Computed values

compound & symmetry & case & functional & A$_{iso}$(¹³C) [MHz] & dipolar ¹³C hyperfine coupling constant T (A∥ = a$_{iso}$ + 2T) [MHz] & Voronoi spin population of the atom [electrons] \\
\hline
cubic diamond (carbon) & - & N–Mg complex (N$_{\mathrm{C}}$–Mg$_{\mathrm{C}}$), charge +1, spin 1, about C3v symmetry, nucleus: C with 4 C at 1.53 to 1.54 Å, 3.7 Å from the atom with the most spin, mean of 6 alike & PBEsol on HSE06 geometries & 2.39 & 0.85 & 0.011 \\
4H-SiC & P63mc & B on Si's site next to Ge on Si's site, 4H polytype, charge 0, spin 1/2, on the hexagonal site of Si and the hexagonal site of Si, about C1 symmetry, nucleus: C with 3 Si at 1.86 Å, with the most spin & PBEsol on HSE06 geometries & 55.0 & 39.5 & 0.440 \\